compound & system & method & remark & result \\
\hline
ordinary In-O bond in the near-interface region of a-SiO2 on a-InGaZnO4, model 2 & 0.2 Å into the amorphous SiO2 from interface 2, total charge 0, reaction: In-O + H2O → In-OH + H-O & r2SCAN+rVV10 & one path at one site in one model; the bonds that change differ from those named; the reactants have a lower arrangement; not checked against measurements & energy of the initial state relative to the neutral site alone and H2O in the gas -0.15 eV \\
regular In-O bond near the a-Al2O3/a-In3GaZn2O8 interface & 3.3 Å into the amorphous In3GaZn2O8 from interface 2, total charge 0, reaction: In-O + H2O → In-OH + H-O & HISS & one path at one site in one model; an end point may not be fully relaxed; not checked against measurements & energy of the initial state relative to the neutral site alone and H2O in the gas 0.57 eV; energy of the transition state relative to the neutral site alone and H2O in the gas 1.01 eV; energy of the final state relative to the neutral site alone and H2O in the gas 0.09 eV \\
V_O centre in the near-interface region of the SiO2/4H-SiC(11-20) system & 0.0 Å into the amorphous SiO2 from interface 1, total charge 0, reaction: Si-Si + H2O → Si-OH + H-Si & r2SCAN+rVV10 & one path at one site in one model; an end point may not be fully relaxed; may include a change elsewhere in the stack; not checked against measurements & energy of the initial state relative to the neutral site alone and H2O in the gas 0.09 eV; energy of the transition state relative to the neutral site alone and H2O in the gas 1.41 eV; energy of the final state relative to the neutral site alone and H2O in the gas -0.26 eV \\
regular In-O bond near the interface of a-Al2O3 deposited on bixbyite In2O3(001) & 0.6 Å into the bixbyite In2O3 from interface 2, total charge 0, reaction: In-O + H2O → In-OH + H-O & r2SCAN+rVV10 & one path at one site in one model; the reactants have a lower arrangement; not checked against measurements & energy of the initial state relative to the neutral site alone and H2O in the gas 0.20 eV \\
regular Si-O bond near the interface of monoclinic HfO2(001) on amorphous SiO2 & 0.6 Å into the amorphous SiO2 from interface 1, total charge 0, reaction: Si-O + H2O → Si-OH + H-O & r2SCAN meta-GGA & one path at one site in one model; the bonds that change differ from those named; not checked against measurements & energy of the initial state relative to the neutral site alone and H2O in the gas -0.38 eV; energy of the transition state relative to the neutral site alone and H2O in the gas 1.06 eV; energy of the final state relative to the neutral site alone and H2O in the gas -0.36 eV \\